DFT results

r2SCAN run on hexagonal TaN (space group P-62m), ε phase, tension parallel to [0001] under uniaxial-stress conditions finished: true tensile stress (at 1% tensile strain) = 6.00 GPa, true tensile stress (at 2.5% tensile strain) = 14.5 GPa, true tensile stress (at 5% tensile strain) = 26.9 GPa, true tensile stress (at 7.5% tensile strain) = 36.9 GPa, true tensile stress (at 10% tensile strain) = 45.2 GPa, true tensile stress (at 12.5% tensile strain) = 51.9 GPa
PBEsol ΔSCF on r2SCAN+rVV10 geometries run on bare W(110) slab, C atom (bonded to 3 H and C; one of 2 alike) of intact adsorbed SiMe3(NEt2), surface coverage 0.88 nm⁻² (remark: its lab check passed, but had no case like this; the hole is probably overscreened in this small cell; a charge-transfer final state, so the main line may lie higher) finished: core-level C 1s binding energy (from the Fermi level, calibrated to one measured line) = 285.42 eV
r2SCAN run on amorphous indium gallium zinc oxide with an atomic ratio of In:Ga:Zn = 1:2:1, O atom (bonded to 1 In and 2 Ga; 3.49 Å from the defect) at an O vacancy (charge 0; the missing O was bonded to 1 In, 1 Ga and 1 Zn; nearest metals Ga at 1.7 Å, Zn at 1.7 Å, In at 2.9 Å, Ga at 3.1 Å and Ga at 3.2 Å) (remark: not checked against measurements; a learned potential made the glass; includes a lasting rearrangement of the glass; with the core hole its sign may differ) finished: initial-state O 1s binding-energy shift (relative to its element's mean in the defect-free film) = 0.26 eV, initial-state O 1s binding-energy shift (relative to the same atom without the defect) = -0.02 eV
r2SCAN-D4//ωB97X-D3(BJ) run on the gas-phase protolysis NiCl2 + HI → NiClI + HCl (remark: the same calculation in ωB97M-V missed its lab check on activation energies; the saddle lies below the separated products) finished: activation enthalpy at 298 K (from separated reactants, triplet path) = -41.3 kJ/mol